Calculated properties

r²SCAN-D4/SMD//B3LYP-D4 gives the aqueous cleavage of the Si-H bond of Si(CH3)3-H (a cluster model of hydrogen-rich SiC or SiCO) by water (+3 explicit H2O, pure H2O, direct, no adduct) (remark: this method missed its lab check; the change with temperature is unreliable) a base-10 logarithm of the per-bond Eyring rate (s⁻¹) in neat water at 80 °C of -10.8 and a base-10 logarithm of the per-bond Eyring rate (s⁻¹) in neat water at 160 °C of -7.5.
LC-ωPBE-D3(BJ)/SMD//B3LYP-D4 gives the aqueous cleavage of the Si-Sb bond of SiH2(OH)-SbH2 (a cluster model of antimony-doped silicon) by water (helped by NH3) (with 3 extra explicit water molecules and 1 M etchant, via an associative route) (remark: this method missed its lab check; the change with temperature is unreliable) a log10 of the pseudo-first-order Eyring rate constant per bond in s⁻¹ at 80 °C and 1 mol/L etchant of 2.9.
ωB97M-V/C-PCM//B3LYP-D4 gives wet etching of the Si-N bond of SiF2-NH in ring cluster SiF2NH(SiH2NH)3 (silicon nitride model) by water (in neat water with 3 additional explicit waters, associative route) (remark: this method missed its lab check; the change with temperature is unreliable; ωB97M-V's Si-N barriers are far below those from measured etch rates) a base-10 logarithm of the per-bond Eyring rate (s⁻¹) in neat water at 80 °C of 4.6 and a base-10 logarithm of the per-bond Eyring rate (s⁻¹) in neat water at 160 °C of 4.4.
LC-ωPBE-D3(BJ)/SMD//B3LYP-D4 gives the H3PO4-promoted aqueous-phase hydrolysis of the Si-Ge linkage in the SiH(GeH3)(OH)-GeH3 cluster representing SiGe (extra explicit H2O: 3, etchant: 1 mol/L, pathway: direct, no adduct) (remark: this method missed its lab check; the change with temperature is unreliable; ωB97M-V's barriers for Ge and SiGe are far above those from measured etch rates) a log10 of the pseudo-first-order Eyring rate constant per bond in s⁻¹ at 80 °C and 1 mol/L etchant of -5.1 and a log10 of the pseudo-first-order Eyring rate constant per bond in s⁻¹ at 160 °C and 1 mol/L etchant of -3.8.
PBE0-D3(BJ)/SMD//B3LYP-D4 predicts that Si–O bond cleavage in Si(OH)F2-OSiH3 (a cluster model of SiO2) by H3PO4 together with H3O⁺ in aqueous solution (reactants plus 3 explicit H2O, preformed etchant complex conc. 1 M, associative mechanism) (remark: this method missed its lab check; the change with temperature is unreliable) has a log10(k_Eyring/s⁻¹) per bond at 80 °C with 1 mol/L pre-associated etchant of 1.8 and a log10(k_Eyring/s⁻¹) per bond at 160 °C with 1 mol/L pre-associated etchant of 1.9.
r²SCAN-D4/SMD//B3LYP-D4 gives the aqueous oxidation of the Si-Sb bond of Si(OH)3-SbH2 (a cluster model of antimony-doped silicon) by peracetic acid (one-step oxidation, [etchant] = 1 M, 3 extra explicit H2O) (remark: this method missed its lab check; the change with temperature is unreliable) a log10 of the pseudo-first-order Eyring rate constant per bond in s⁻¹ at 80 °C and 1 mol/L etchant of 3.0.
PBE0-D3(BJ)/SMD//B3LYP-D4 gives the aqueous reaction in which H2O2 oxidizes the germanium cluster model Ge(GeH3)(OH)2-H at its Ge–H bond (1 M etchant, +3 explicit H2O, multi-step oxidation) (remark: this method missed its lab check; the change with temperature is unreliable; ωB97M-V's barriers for Ge and SiGe are far above those from measured etch rates) a log10 of the pseudo-first-order Eyring rate constant per bond in s⁻¹ at 80 °C and 1 mol/L etchant of -8.3.
LC-ωPBE-D3(BJ)/SMD//B3LYP-D4 gives the aqueous oxidation of the Si-H bond of Si(OH)3-H by H2O2 with HF (3 further explicit waters, etchant at 1 mol/L, its parts already together, multistep oxidation) (remark: this method missed its lab check; the change with temperature is unreliable) a log10(k_Eyring/s⁻¹) per bond at 80 °C with 1 mol/L pre-associated etchant of -8.5.
r²SCAN-D4/SMD//B3LYP-D4 predicts that aqueous-phase Si–N bond scission via acidic hydrolysis with H3O⁺ at the Si(NH2)2-NH site of a Si(NH2)2NH(SiH2NH)3 ring cluster representing silicon nitride (with 3 extra explicit water molecules and 1 M etchant, via an associative route) (remark: this method missed its lab check; the change with temperature is unreliable; probably overstates the barrier, as another protonated group would leave first; ωB97M-V's Si-N barriers are far below those from measured etch rates) has a log10 of the pseudo-first-order Eyring rate constant per bond in s⁻¹ at 80 °C and 1 mol/L etchant of 3.3 and a log10 of the pseudo-first-order Eyring rate constant per bond in s⁻¹ at 160 °C and 1 mol/L etchant of 5.0.
ωB97M-V/C-PCM//B3LYP-D4 gives the aqueous cleavage of the Si-O bond of Si(OH)3-OPO(OH)2 (a cluster model of phosphosilicate glass) by two HF (3 further explicit waters, etchant at 1 mol/L, its parts already together, associative path) (remark: this method missed its lab check; the change with temperature is unreliable) a log10(k_Eyring/s⁻¹) per bond at 80 °C with 1 mol/L pre-associated etchant of 6.0.
ωB97M-V/C-PCM//B3LYP-D4 predicts that the aqueous cleavage of the Ge-Ge bond of Ge(GeH3)3-GeH3 (a cluster model of germanium) by water (helped by H3PO4) (3 further explicit waters, etchant at 1 mol/L, direct path with no adduct) (remark: this method missed its lab check; the change with temperature is unreliable; ωB97M-V's barriers for Ge and SiGe are far above those from measured etch rates) has a log10 of the pseudo-first-order Eyring rate constant per bond in s⁻¹ at 80 °C and 1 mol/L etchant of -17.7 and a log10 of the pseudo-first-order Eyring rate constant per bond in s⁻¹ at 160 °C and 1 mol/L etchant of -13.8.
PBE0-D3(BJ)/SMD//B3LYP-D4 predicts that the cleavage of the In–As bond by aqueous OH⁻ in the In(OH)2(H2O)-AsH2 cluster model of InAs (with 1 more explicit water and 1 M etchant, by hydrolysis) (remark: this method missed its lab check; the change with temperature is unreliable; the metal has fewer neighbors than in many solids, so may react far more easily than its film; the metal may hold too few waters; with so few waters the barrier may be far off; ωB97M-V's barriers on metals are below measured ones) has a log10 of the pseudo-first-order Eyring rate constant per bond in s⁻¹ at 80 °C and 1 mol/L etchant of -3.8.
PBE0-D3(BJ)/SMD//B3LYP-D4 predicts that the aqueous cleavage of the Ta-O bond of TaO(OH)2-OTaO(OH)2 (a cluster model of Ta2O5) by F⁻ (2 further explicit waters, etchant at 1 mol/L, a path on which the metal first binds the new group) (remark: this method missed its lab check; the change with temperature is unreliable; rough, as its top isn't a saddle; the metal has fewer neighbors than in many solids, so may react far more easily than its film; the metal may hold too few waters; ωB97M-V's barriers on metals are below measured ones; forms with a further bridge, which can be much lower, were left out) has a log10 of the pseudo-first-order Eyring rate constant per bond in s⁻¹ at 80 °C and 1 mol/L etchant of 7.5.
PBE0-D3(BJ)/SMD//B3LYP-D4 predicts that NH3-mediated aqueous Si–O bond hydrolysis in the Si(NH2)(OH)2-OSiH3 cluster model of SiO_xN_y (with 3 extra explicit water molecules and 1 M etchant, via an associative route) (remark: this method missed its lab check; the change with temperature is unreliable; probably overstates the barrier, as another protonated group would leave first) has a log10 of the pseudo-first-order Eyring rate constant per bond in s⁻¹ at 80 °C and 1 mol/L etchant of 3.3.
r²SCAN-D4/SMD//B3LYP-D4 gives the aqueous cleavage of the Ge-H bond of Ge(SiH3)3-H (a cluster model of SiGe) by acid hydrolysis with H3O⁺ (3 further explicit waters, etchant at 1 mol/L, direct path with no adduct) (remark: this method missed its lab check; the change with temperature is unreliable; ωB97M-V's barriers for Ge and SiGe are far above those from measured etch rates) a log10 of the pseudo-first-order Eyring rate constant per bond in s⁻¹ at 80 °C and 1 mol/L etchant of -9.5 and a log10 of the pseudo-first-order Eyring rate constant per bond in s⁻¹ at 160 °C and 1 mol/L etchant of -6.9.
PBE0-D3(BJ)/SMD//B3LYP-D4 predicts that the reaction Ga(OH)2(H2O)-OGa(OH)2(H2O) + CH3COOH (aq, Ga-O cleavage, Ga2O3 cluster model) (pathway with the entering group first bound to the metal, at 1 M etchant with 3 more explicit waters) (remark: this method missed its lab check; the metal has fewer neighbors than in many solids, so may react far more easily than its film; the metal may hold too few waters; ωB97M-V's barriers on metals are below measured ones; forms with a further bridge, which can be much lower, were left out) has a log10 of the pseudo-first-order Eyring rate constant per bond in s⁻¹ at 25 °C and 1 mol/L etchant of 6.2.
ωB97M-V/C-PCM//B3LYP-D4 predicts that the aqueous cleavage of the Sn-O bond of Sn(CH3)(OH)2-OSn(OH)2CH3 (a cluster model of a tin-oxo resist) by acetic acid (3 further explicit waters, etchant at 1 mol/L, a path on which the metal first binds the new group) (remark: this method missed its lab check; the change with temperature is unreliable; rough, as its top isn't a saddle; the metal has fewer neighbors than in many solids, so may react far more easily than its film; the metal may hold too few waters; ωB97M-V's barriers on metals are below measured ones; forms with a further bridge, which can be much lower, were left out) has a log10 of the pseudo-first-order Eyring rate constant per bond in s⁻¹ at 80 °C and 1 mol/L etchant of 7.0.
ωB97M-V/C-PCM//B3LYP-D4 gives the cleavage of the Ga–O bond of [Ga(OH)3-OSi(OH)3]⁻ (a cluster model for gallium silicate) by HF2⁻ in water (pathway with the entering group first bound to the metal, at 1 M etchant with 3 more explicit waters) (remark: this method missed its lab check; the change with temperature is unreliable; continuum solvation is poor at so high a charge; the metal has fewer neighbors than in many solids, so may react far more easily than its film; the metal may hold too few waters; ωB97M-V's barriers on metals are below measured ones; forms with a further bridge, which can be much lower, were left out) a log10 of the pseudo-first-order Eyring rate constant per bond in s⁻¹ at 80 °C and 1 mol/L etchant of 7.2.
PBE0-D3(BJ)/SMD//B3LYP-D4 gives the Si(OH)3-Si(SiH3)2GeH3 + H2O2 reaction in water (Si-Si bond oxidation, SiGe cluster model) (1 M etchant, +3 explicit H2O, multi-step oxidation) (remark: this method missed its lab check; the change with temperature is unreliable) a log10 of the pseudo-first-order Eyring rate constant per bond in s⁻¹ at 80 °C and 1 mol/L etchant of -1.7.
LC-ωPBE-D3(BJ)/SMD//B3LYP-D4 predicts that the aqueous cleavage of the Si-N bond of Si(OH)3-NH2 (a cluster model of silicon nitride) by HF2⁻ (6 further explicit waters, etchant at 1 mol/L, associative path) (remark: this method missed its lab check; the change with temperature is unreliable; ωB97M-V's Si-N barriers are far below those from measured etch rates) has a log10 of the pseudo-first-order Eyring rate constant per bond in s⁻¹ at 80 °C and 1 mol/L etchant of 7.8.
LC-ωPBE-D3(BJ)/SMD//B3LYP-D4 gives the aqueous cleavage of the Si-Si bond of SiH(OSiH3)2-SiH3 (a cluster model of silicon's native oxide) by water (helped by H3PO4) (3 further explicit waters, etchant at 1 mol/L, associative path) (remark: this method missed its lab check; the change with temperature is unreliable) a log10 of the pseudo-first-order Eyring rate constant per bond in s⁻¹ at 80 °C and 1 mol/L etchant of -6.5 and a log10 of the pseudo-first-order Eyring rate constant per bond in s⁻¹ at 160 °C and 1 mol/L etchant of -4.9.
PBE0-D3(BJ)/SMD//B3LYP-D4 predicts that the breaking of the Si-O bond in a cluster model of SiO2, Si(OSiH3)F2-OSiH3, on reaction with H3PO4 in the aqueous phase (with 2 extra explicit water molecules and 1 M etchant, via an associative route) (remark: this method missed its lab check; the change with temperature is unreliable) has a log10 of the pseudo-first-order Eyring rate constant per bond in s⁻¹ at 80 °C and 1 mol/L etchant of 1.9 and a log10 of the pseudo-first-order Eyring rate constant per bond in s⁻¹ at 160 °C and 1 mol/L etchant of 2.2.
LC-ωPBE-D3(BJ)/SMD//B3LYP-D4 gives the Br2-induced oxidation in water of the In–Sb linkage in an In(OH)2(H2O)–SbH2 cluster representing InSb (1 M etchant, +3 explicit H2O, multi-step oxidation) (remark: this method missed its lab check; the change with temperature is unreliable; the metal has fewer neighbors than in many solids, so may react far more easily than its film; the metal may hold too few waters; ωB97M-V's barriers on metals are below measured ones) a log10 of the pseudo-first-order Eyring rate constant per bond in s⁻¹ at 80 °C and 1 mol/L etchant of 8.2.
ωB97M-V/C-PCM//B3LYP-D4 gives the aqueous cleavage of the Ti-N bond of Ti(OH)3-NHTi(OH)3 (a cluster model of the oxidised surface of a nitride of Ti) by H3PO4 (3 further explicit waters, etchant at 1 mol/L, a path on which the metal first binds the new group) (remark: this method missed its lab check; the change with temperature is unreliable; rough, as its top isn't a saddle; the metal has fewer neighbors than in many solids, so may react far more easily than its film; the metal may hold too few waters; ωB97M-V's barriers on metals are below measured ones; forms with a further bridge, which can be much lower, were left out) a log10 of the pseudo-first-order Eyring rate constant per bond in s⁻¹ at 80 °C and 1 mol/L etchant of 4.5 and a log10 of the pseudo-first-order Eyring rate constant per bond in s⁻¹ at 160 °C and 1 mol/L etchant of 6.1.